Simulation summary

| crystal | symmetry | functional | elastic constant C44 [GPa] | elastic constant C55 [GPa] | elastic constant C66 [GPa] |
|---|---|---|---|---|---|
| AuCrSnS3 | Cmcm | r2SCAN | 23.0 | 31.5 | 37.6 |